{"formula": "monoclinic manganese metagermanate", "case": "(0 0 1) surface plane, 5.2 Å film", "xc": "DFT-PBEsol", "remark": "not the ground state", "valence band maximum below the vacuum level [eV]": 4.56}
{"formula": "K2CuCoH6", "case": "slab cut parallel to the (11-20) plane, about 11 Å thick (on the ordered crystal's own axes), with Cl for the outermost H", "xc": "DFT-PBEsol", "valence band maximum below the vacuum level [eV]": 5.20}
{"formula": "Rb2KAt3", "sg": "P-3m1", "case": "(11-20) surface plane, 5.2 Å film", "xc": "rev-vdW-DF2", "valence band maximum below the vacuum level [eV]": 5.32}
{"formula": "BaMgY2O5", "sg": "Immm", "case": "(100) surface, 5.6 Å film", "xc": "TPSS", "valence band maximum below the vacuum level [eV]": 3.73}
{"formula": "Sr3SSe2", "sg": "P-3m1", "case": "(11-20) surface plane, 6.5 Å film", "xc": "DFT (r2SCAN)", "valence band maximum below the vacuum level [eV]": 3.91}
{"formula": "SbS2", "sg": "C2/m", "case": "sheet, 1 layer", "xc": "DFT (LDA)", "valence band maximum below the vacuum level [eV]": 5.55}
{"formula": "RbGeVCl6", "sg": "P312", "case": "(11-20) surface plane, 9.8 Å film", "xc": "hybrid DFT (HSE06)", "valence band maximum below the vacuum level [eV]": 6.83}
{"formula": "chalcopyrite lithium aluminum telluride", "case": "(1 1 0) surface plane, 15.7 Å film", "xc": "TASK", "valence band maximum below the vacuum level [eV]": 6.05}
{"formula": "lithium oxide", "sg": "P4_2/mnm", "case": "(0 0 1) surface plane, 10.7 Å film", "xc": "optB88-vdW", "valence band maximum below the vacuum level [eV]": 4.76}
{"formula": "Cs2PbCl6", "sg": "P-3m1", "case": "(10-10) surface, 18.9 Å film", "xc": "r2SCAN+D3(BJ)", "valence band maximum below the vacuum level [eV]": 6.75}
{"formula": "ordered Ba0.5Sr0.5Te", "sg": "R3m", "case": "(11-20) surface plane, 11.7 Å film", "xc": "DFT-PBEsol", "valence band maximum below the vacuum level [eV]": 4.10}
{"formula": "BaTlSb", "sg": "P63mc", "case": "(10-10) surface, 16.7 Å film", "xc": "DFT (r2SCAN)", "valence band maximum below the vacuum level [eV]": 3.30}
{"formula": "NaInSi2O6 clinopyroxene", "case": "(0 0 1) surface plane, 7.7 Å film", "xc": "HISS", "valence band maximum below the vacuum level [eV]": 7.32}
{"formula": "Ba5Bi2O2", "sg": "C2/m", "case": "(0 0 1) surface plane, 15.5 Å film", "xc": "r2SCAN+D3(BJ)-ATM", "valence band maximum below the vacuum level [eV]": 2.73}
{"formula": "Sc3InN4", "sg": "Pmmn", "case": "(010) surface, 11.3 Å film", "xc": "TASK", "valence band maximum below the vacuum level [eV]": 3.47}
{"formula": "ordered Bi2S2.5Se0.5", "sg": "C2/m", "case": "(0 1 0) surface plane, 4.0 Å film", "xc": "PBEsol+D3", "valence band maximum below the vacuum level [eV]": 5.31}
{"formula": "Sr2AuBi", "sg": "Fm-3m", "case": "(110) surface, 13.9 Å film", "xc": "DFT (r2SCAN)", "valence band maximum below the vacuum level [eV]": 3.22}
{"formula": "cubic zinc peroxide", "case": "(1 1 0) surface plane, 6.9 Å film", "xc": "mTASK", "valence band maximum below the vacuum level [eV]": 5.38}
{"formula": "CaPdBN", "sg": "P4/nmm", "case": "(1 0 0) surface plane, 9.3 Å film", "xc": "DFT (LDA)", "valence band maximum below the vacuum level [eV]": 3.47}
{"formula": "Li2PdI6", "case": "sheet", "xc": "hybrid DFT (HSE06)", "valence band maximum below the vacuum level [eV]": 6.72}
{"formula": "HgGaSbTe", "sg": "R3m", "case": "(11-20) surface plane, 6.6 Å film", "xc": "hybrid DFT (HSE06)", "valence band maximum below the vacuum level [eV]": 5.26}
{"formula": "Bi2InS4Cl", "sg": "C2/m", "case": "(0 1 0) surface plane, 9.7 Å film", "xc": "DFT (LDA)", "valence band maximum below the vacuum level [eV]": 5.78}
{"formula": "Ga4N2PAs", "sg": "Cm", "case": "(010) surface, 7.1 Å film", "xc": "hybrid DFT (HSE06)", "valence band maximum below the vacuum level [eV]": 5.54}
{"formula": "Mg2Cd3STe4", "sg": "Cm", "case": "(0 1 0) surface plane, 6.7 Å film", "xc": "WC", "valence band maximum below the vacuum level [eV]": 5.54}